CaCuOSe (P4/nmm), on the lattice of CaCuOTe; DFT-r2SCAN; computed Eg 0.00 eV
RbNiO6I (P312, no. 149), at a pressure of 4.5 GPa; DFT-HSE06; computed Eg 3.33 eV